We ran rev-vdW-DF2//r2SCAN+rVV10 on the reaction O-H* + Fe(acac)3 → O-Fe(acac)2* + Hacac (first ligand exchange) on α-cristobalite SiO2(101) with single silanols (one OH per surface Si) at 4.9 per nm² (1.63 nm² surface cell) (remark: not checked against measurements) and found that its E_ads of the unreacted molecule (negative = bound) is -1.21 eV, its E(separated products) − E(separated reactants) is -0.59 eV, its E_rxn at the most stable site found (separated products vs. separated reactants) is -0.77 eV, its energy change from separated reactants to products still adsorbed on the surface is -1.11 eV and its desorption energy of the gaseous product is 0.51 eV.